First-principles data

formula; space group; case; expt.; method; remark; result
SnGe₂; No. 156; neutral Sn monovacancy (site 1 of 2), cell size N_atoms = 24; -; r2SCAN; -; "mean outward relaxation of the nearest neighbours around the defect -0.239 angstrom; largest displacement of a host atom 0.344 angstrom"
PtSnS₄; No. 10; atomically thin sheet, 2-layer stack; -; PBE+D3(BJ); -; electron affinity χ 4.83 eV
WNbTe₃S; -; atomically thin sheet; -; PBEsol; doubtful; density of states N(E) averaged over approximately EF ± 0.4 eV 0.570 states/eV per atom
t-Te; -; neutral Te vacancy, 27-atom simulation cell, with respect to the elemental phases; Te (P3121): vacancy formation energy = 0.8 eV (single crystal, approximate, from quenched-in acceptor concentration attributed to vacancies, quenching); PET-MAD-S 1.6+D3(BJ) (machine-learned potential); -; formation energy E_f 0.91 eV
tetragonal NbLaO₄; -; (0 0 1) facet, d_slab = 5.9 Å; -; r2SCAN; -; "average nearest-neighbour interatomic distance 1.944 angstrom; z_max − z_min of the slab's atomic positions 4.619 angstrom; minimum distance between any two atoms 1.823 angstrom"
3R-WS2; R3m; sheet, 1 layer; bulk WS2 (3R, R3m): smallest direct gap = 2.06 eV (77 K, A exciton transition energy, exciton binding not added); vdW-DF-cx; -; theoretical lowest direct bandgap 1.965 eV
MoZrSe₂Te₂; No. 6; -; -; r2SCAN; doubtful: it includes the strain energy of another functional's geometry; heat of formation -0.72 eV per atom
ZrHfS₄; No. 10; neutral Zr antisite on the Hf site, 24-atom simulation cell, with respect to the elemental phases; -; PET-OMAD-S (machine-learned potential); doubtful: it includes the strain energy of another functional's geometry; formation energy E_f 0.03 eV
Al₄ZnNi; No. 97; (1 0 0) facet, d_slab = 12.1 Å; -; PBEsol; -; density of states N(E) averaged over approximately EF ± 0.2 eV 0.445 states/eV per atom
Hf₂CH; No. 166; -; -; SevenNet-l3i5 (machine-learned potential); -; volume per atom 12.3 Å^3/atom
LaOI; No. 129; atomically thin sheet, 2-layer stack; -; PBE+D3(BJ); -; electron affinity χ 3.18 eV
ZnHgCdS₃; No. 156; neutral S monovacancy (next to 3 Cd and 1 Hg), (0001) biaxial strain ε = +2% (indexed on the ordered crystal's axes), 24 atoms per cell, elemental reference states; -; PET-OMat-S (machine-learned potential); -; formation energy E_f 1.69 eV
As₂S₃; -; atomically thin sheet; -; vdW-DF-cx; -; electron affinity χ 3.41 eV
Ge3Si2C; P3m1; -; -; LDA; -; density of states N(E) averaged over approximately EF ± 0.4 eV 0.138 states/eV per atom
tetragonal HfO₂; -; (1 0 0) facet, d_slab = 3.6 Å; HfO2 (phase not stated): electron affinity = 2.7 eV; PBEsol; -; electron affinity χ 2.39 eV
NbSiC₂; No. 160; -; -; PBEsol; -; heat of formation 0.12 eV per atom
Al₃GaO₆; No. 8; neutral Al monovacancy (site 1 of 3), 30-atom simulation cell, with respect to the elemental phases; -; PBEsol; doubtful: it includes the strain energy of another functional's geometry; formation energy E_f 12.11 eV
TiHfGe₂Te₈; -; atomically thin sheet; -; LDA+SOC; doubtful: it includes the strain energy of another functional's geometry; heat of formation -0.33 eV per atom
Sn2S3Se; P3m1; As substituting for S (site 3 of 3), 1 in 12; -; r2SCAN+D3(BJ); doubtful: it includes the strain energy of another functional's geometry; substitution energy E_sub 2.04 eV
NiAl; R-3m; (11-20) surface, 6.8 Å film; -; PBEsol; -; "average nearest-neighbour interatomic distance 2.431 angstrom; z_max − z_min of the slab's atomic positions 5.571 angstrom; minimum distance between any two atoms 2.347 angstrom"
NbTiC₂; No. 166; (101̄0) facet, d_slab = 5.4 Å; -; PBEsol; -; electron work function 4.06 eV
Al₂GaScO₆; No. 146; neutral Ga monovacancy, 40-atom simulation cell, with respect to the elemental phases; -; PBEsol; -; formation energy E_f 8.73 eV
Ti2CN; R-3m; (10-10) surface, 3.5 Å film; -; PBE; -; electron work function 3.26 eV
Ga₂CdO₄ spinel; -; neutral Cd antisite on the Ga site, cell size N_atoms = 28; -; r2SCAN; -; "net spin magnetic moment per cell 1 μB; maximum local spin moment 0.131 μB"